hexagonal LaP3Y2 (P63/mcm, #193)
functional: r2SCAN+rVV10
E_form: -1.64 eV atom⁻¹

rhombohedral Bi2Po2Te (R-3m, #166)
functional: G₀W₀@HSE06 with spin-orbit coupling
E_inv (G0W0, negative for inverted bands): -1.16 eV
G₀W₀ margin of the topological class: 0.51 eV
lasting inversion energy E_inv at the G_0W_0 level: -0.51 eV

NbO(PO4) (P-1)
functional: DFT (r2SCAN)
density ρ: 3.68 g cm⁻³
energy relative to competing phases: 40 meV atom⁻¹
atomization energy per atom: 6.07 eV atom⁻¹

tetragonal MnN2Si (I-42d, #122)
functional: DFT (r2SCAN)
density ρ: 4.36 g cm⁻³
energy relative to competing phases: -55 meV atom⁻¹
atomization energy per atom: 5.42 eV atom⁻¹
measured: MnN2Si (β-NaFeO2 type, Pna21): density = 4.22 g/cm³ (directly measured, not X-ray)

tetragonal B2C2Ca (I4/mcm, #140)
functional: diffusion Monte Carlo on cohesion (with LDA's fixed nodes, against r2SCAN+rVV10)
change in cohesive energy on going from DFT to diffusion QMC: -0.25 eV atom⁻¹

orthorhombic GdHfLiO4 (Pnma, #62)
functional: r2SCAN+rVV10
V/N: 12.8 A^3/atom

BaNiTiO4 (P1)
functional: r2SCAN+U
V/N: 12.2 A^3/atom

Co3Sn3As4 (C2/c)
functional: r2SCAN+rVV10
E_form: -0.12 eV atom⁻¹

triclinic Li3RbS4Ti (P-1, #2)
functional: HSEsol
theoretical minimum direct energy gap: 3.55 eV
theoretical Eg^SOC: 3.42 eV
density ρ: 2.43 g cm⁻³
energy relative to competing phases: 13 meV atom⁻¹

monoclinic Bi3Ir3O14RhZr (C2/m, #12)
functional: DFT (r2SCAN)
remark: the magnetic order is undecided
magnetic moment per atom: 0.02 μ_B/atom

orthorhombic MnMoSi (Pnma, #62)
functional: DFT (r2SCAN)
largest site-resolved magnetic moment: 2.89 Bohr magnetons
μ0M: 0.00 T
magnitude of the spin polarization at the Fermi level: 0.00 %
FM stabilisation energy against the most favourable competing order: -79 meV per magnetic atom

tetragonal CaCu4Mn2O8 (I4/mmm, #139)
functional: r2SCAN+U, by a search for non-collinear orders
total magnetization from a noncollinear calculation: 4.00 μB per formula unit